At the collision-limit rate theory on r2SCAN-D4//ωB97X-D3(BJ) level, the gas-phase ligand exchange Mo((CH3)3CN)2Cl2 + BH3 → MoH((CH3)3CN)2Cl + BH2Cl (remark: not checked against measurements; no saddle was found, and the real rate may be far lower; the pair may be trapped as a complex) shows a log10 rate constant (upper bound, cm3 molecule-1 s-1, 100 °C, high-P limit) of -12.5, a log10 rate constant (upper bound, cm3 molecule-1 s-1, 200 °C, high-P limit) of -11.5, a log10 rate constant (upper bound, cm3 molecule-1 s-1, 300 °C, high-P limit) of -10.9 and a log10 rate constant (upper bound, cm3 molecule-1 s-1, 400 °C, high-P limit) of -10.5.
According to collision-limit rate theory on CCSD(T)//ωB97X-D3(BJ), gas-phase ligand exchange between SnCl₂ and In(CH₃)₃ to form Sn(CH₃)Cl and In(CH₃)₂Cl (remark: not checked against measurements; no saddle was found, and the real rate may be far lower) has a log10 rate constant (upper bound, cm3 molecule-1 s-1, 100 °C, high-P limit) of -9.7, a log10 rate constant (upper bound, cm3 molecule-1 s-1, 200 °C, high-P limit) of -9.6, a log10 rate constant (upper bound, cm3 molecule-1 s-1, 300 °C, high-P limit) of -9.6 and a log10 rate constant (upper bound, cm3 molecule-1 s-1, 400 °C, high-P limit) of -9.6.
According to collision-limit rate theory on CCSD(T)//ωB97X-D3(BJ), gas-phase ligand exchange between Hf(CH₃O)(CH₃)₃ and Al(CH₃)₃ to form Hf(CH₃)₄ and Al(CH₃O)(CH₃)₂ (remark: not checked against measurements; no saddle was found, and the real rate may be far lower) has a log10 rate constant (upper bound, cm3 molecule-1 s-1, 100 °C, high-P limit) of -17.9, a log10 rate constant (upper bound, cm3 molecule-1 s-1, 200 °C, high-P limit) of -16.1, a log10 rate constant (upper bound, cm3 molecule-1 s-1, 300 °C, high-P limit) of -14.9 and a log10 rate constant (upper bound, cm3 molecule-1 s-1, 400 °C, high-P limit) of -14.0.
At the collision-limit rate theory on CCSD(T)//ωB97X-D3(BJ) level, the gas-phase conversion of RuHCl(CO)₃ to RuH₂(CO)₃ via protonolysis by H₂ with release of HCl (remark: the same calculation in ωB97M-V missed its lab check on rates; no saddle was found, and the real rate may be far lower) shows a log10 rate constant (upper bound, cm3 molecule-1 s-1, 100 °C, high-P limit) of -19.7, a log10 rate constant (upper bound, cm3 molecule-1 s-1, 200 °C, high-P limit) of -17.2, a log10 rate constant (upper bound, cm3 molecule-1 s-1, 300 °C, high-P limit) of -15.5 and a log10 rate constant (upper bound, cm3 molecule-1 s-1, 400 °C, high-P limit) of -14.4.
According to collision-limit rate theory on PW6B95-D3(BJ)//ωB97X-D3(BJ), the Hf(CH₃O)₃(HCHO) + HBr abstraction channel of the gas-phase Br + Hf(CH₃O)₄ reaction (remark: not checked against measurements; no saddle was found, and the real rate may be far lower) has a log10 rate constant (upper bound, cm3 molecule-1 s-1, 100 °C, high-P limit) of -10.1, a log10 rate constant (upper bound, cm3 molecule-1 s-1, 200 °C, high-P limit) of -9.6, a log10 rate constant (upper bound, cm3 molecule-1 s-1, 300 °C, high-P limit) of -9.5 and a log10 rate constant (upper bound, cm3 molecule-1 s-1, 400 °C, high-P limit) of -9.4.
At the collision-limit rate theory on PW6B95-D3(BJ)//ωB97X-D3(BJ) level, gas-phase ligand exchange between Hf(CH₃O)₂(CH₃)₂ and Al(CH₃)₃ to form Hf(CH₃O)(CH₃)₃ and Al(CH₃O)(CH₃)₂ (remark: not checked against measurements; no saddle was found, and the real rate may be far lower; the pair may be trapped as a complex) shows a log10 rate constant (upper bound, cm3 molecule-1 s-1, 100 °C, high-P limit) of -16.1, a log10 rate constant (upper bound, cm3 molecule-1 s-1, 200 °C, high-P limit) of -14.6, a log10 rate constant (upper bound, cm3 molecule-1 s-1, 300 °C, high-P limit) of -13.6 and a log10 rate constant (upper bound, cm3 molecule-1 s-1, 400 °C, high-P limit) of -12.8.
According to collision-limit rate theory on CCSD(T)//ωB97X-D3(BJ), the gas-phase conversion of WH₃Cl₂ to WH₄Cl via protonolysis by H₂ with release of HCl (remark: the same calculation in ωB97M-V missed its lab check on rates; no saddle was found, and the real rate may be far lower; a second search found a slower path, over a saddle; strong spin-orbit coupling is left out) has a log10 rate constant (upper bound, cm3 molecule-1 s-1, 100 °C, high-P limit) of -27.8, a log10 rate constant (upper bound, cm3 molecule-1 s-1, 200 °C, high-P limit) of -23.5, a log10 rate constant (upper bound, cm3 molecule-1 s-1, 300 °C, high-P limit) of -20.8 and a log10 rate constant (upper bound, cm3 molecule-1 s-1, 400 °C, high-P limit) of -18.8.